YVB4 (space group P6/mmm) by DFT-r2SCAN -> D(EF) 0.21 per eV per atom
ordered Cs1.5Rb0.5CuP (space group Pm) by r2SCAN+rVV10 -> Cu quadrupolar coupling magnitude 57.5 MHz, max. NQR freq. (Cu) 28.8 MHz